r2SCAN gives polar orthorhombic (Pca21) HfO2 with Mg on 3.12% of the cation sites, compensating vacancies on 1.56% of the O sites and uncompensated vacancies on 1.56% of the O sites (stress-free, one quasi-random Hf31MgO62 cell, uniform polarization reversal with the polar and spacer layers swapping roles) (remark: not checked against measurements) an energy of the polarization-reversed state with respect to the starting state, for a fixed dopant arrangement of 24.9 meV per formula unit and a P_s = ΔP/2 along the c axis of 49.1 μC cm⁻².
r2SCAN gives polar orthorhombic (Pca21) Hf0.5Zr0.5O2 with Ca on 3.12% of the cation sites and W on 3.12% of the cation sites (stress-free, one quasi-random Hf15Zr15CaWO64 cell, uniform polarization reversal with the polar and spacer layers swapping roles) (remark: not checked against measurements) a barrier height for polarization switching of 47.9 meV per formula unit, an energy of the polarization-reversed state with respect to the starting state, for a fixed dopant arrangement of 0.4 meV per formula unit and a P_s = ΔP/2 along the c axis of 50.5 μC cm⁻².